Calculated properties

formula	symmetry	system	functional	remark	formation energy from the elements [eV per atom]	measured
GeSn2	P-3m1	-	PET-OMat-S (machine-learned potential)	-	0.06	-
CSi4	I4_1/amd	-	HSE06	-	0.27	-
MgZn3Cd2S2Se4	Cm	-	PET-OMat-S+D3(BJ) (machine-learned potential)	-	-0.77	-
MgIr2O6	P4_2/mnm	-	PBEsol	-	-1.30	-
YCd2	Cmcm	-	r2SCAN	-	-0.31	-
Sr2ScNbO6	Fm-3m	-	SevenNet-l3i5 (machine-learned potential)	-	-3.06	-
CuZnHgBSe4	I-4	-	r2SCAN	-	-0.36	-
Mn2Cu3Ge	P6_3/mmc	-	r2SCAN	not the ground state	-0.09	-
ordered Si0.5Ge0.5	R3m	-	HSE06	-	0.01	-
Au7Ni2	P-31m	-	OFR2	doubtful: it includes the strain energy of another functional's geometry	0.09	-
In2CoNiSb2	R3m	-	PBEsol	-	-0.14	-
BaSrPt2O6	P3m1	-	HSE06	doubtful: it includes the strain energy of another functional's geometry	-1.56	-
YAu3B2	P6/mmm	-	SevenNet-0 (machine-learned potential)	-	0.10	-
Cu3Ag3Sn2In2	Pm	-	LDA	-	0.08	-
Sr2InBi5	I4/mmm	-	vdW-DF2	-	-0.43	-
CaMgPt4	F-43m	-	HSE06	doubtful: it includes the strain energy of another functional's geometry	-0.84	-
Ba2AlSiP	P21/m	-	LDA	-	-0.69	-
Ca3AsClBr2	P4/mmm	-	LDA	doubtful: it includes the strain energy of another functional's geometry	-2.06	-
4H-SiC	-	P63mc before relaxation	OFR2	-	-0.29	formation enthalpy -66.6 kJ/mol (4H)
LiFe2B2	I4/mmm	-	LDA	-	-0.14	-
AgIn4AlSe8	P-42m	-	HSE06	doubtful: it includes the strain energy of another functional's geometry	-0.68	-
Mn2Fe3Pt2Ni	Pmm2	-	PBEsol	not the ground state	-0.02	-
ZnBi2Se4	R3m	-	r2SCAN+D3(BJ)	-	-0.36	-
MgO4	P2/m	-	LDA	doubtful: it includes the strain energy of another functional's geometry	-1.00	-
ZrFe5B2	Immm	-	MS-B86bl	doubtful: it includes the strain energy of another functional's geometry	-0.35	-
EuNiSi3	I4mm	-	BEEF-vdW	doubtful: it includes the strain energy of another functional's geometry	-0.52	-
C6H14N2O10	P-1	-	rVV10	-	-0.60	-
LaCoC2	P4_1	-	PBEsol	-	-0.34	-
Zn2SnGeP4	P1	-	SevenNet-l3i5+D3(BJ) (machine-learned potential)	-	-0.18	-
Sn3S4Te2	P3m1	-	r2SCAN+D3(BJ)	-	-0.35	-
Ca2LaPt2PdGa3	Amm2	-	r2SCAN	-	-0.91	-
ScCoBC	Pmm2	-	r2SCAN+rVV10	-	-0.34	-